PBEsol run on scandium indium aluminum nitride ScIn₃Al₄N₈ (P3m1, No. 156) finished: formation energy per atom = -0.88 eV atom⁻¹
r²SCAN run on Ca₂ClCs₂F₃H₂ (Fmmm, No. 69) finished: formation energy per atom = -2.44 eV atom⁻¹
PBEsol run on ditungsten carbide (W₂C) (P3̄1m, No. 162) finished: formation energy per atom = -0.08 eV atom⁻¹ [measured: W2C (phase not stated): formation enthalpy -6.3 kcal/mol, or -0.0911 eV/atom (298 K, combustion calorimetry)]
HSE06 run on intermetallic Ta₂RuCo₂Ni₃ (Amm2, No. 38) finished: formation energy per atom = -0.27 eV atom⁻¹
r²SCAN run on intermetallic Ti₆Ni₇ (R3̄m, No. 166) finished: formation energy per atom = -0.37 eV atom⁻¹
optB88-vdW run on Ta4NbMo5 (P4/mmm) (remark: doubtful: it includes the strain energy of another functional's geometry) finished: formation energy per atom = -0.18 eV atom⁻¹
r2SCAN+D3(BJ) run on Cd4I5Br3 (Pm) finished: formation energy per atom = -1.06 eV atom⁻¹
PBEsol run on Co3Cu (R-3m) finished: formation energy per atom = 0.07 eV atom⁻¹